crystal; symmetry; method; bulk positron lifetime [ps]
tetragonal LiGaO2; P41212; two-component LDA; 181